Crystal  Case  Theory  Remark  (+1/0) charge transition level above the a-Al2O3 VBM [eV]
oxygen vacancy near the a-Al2O3/a-SiO2 interface  0.6 Å deep in a-Al2O3, measured from interface 1  HISS  one site in one model; a metastable level in HSE06; the same calculation in HSE06 missed its lab check  2.73